Simulation summary

| compound | symmetry | case | theory | migration barrier by its own sites alone [eV] |
|---|---|---|---|---|
| ZnCdTe$_{2}$ | P-4m2, #115 | zinc vacancy diffusion, ion charge: 2, path: the easiest | r2SCAN+rVV10 on a learned potential's paths | 1.30 |
| CuCr4GeS8 | F-43m | Cu migration by the vacancy mechanism, path: the easiest | r2SCAN on a learned potential's paths | 2.08 |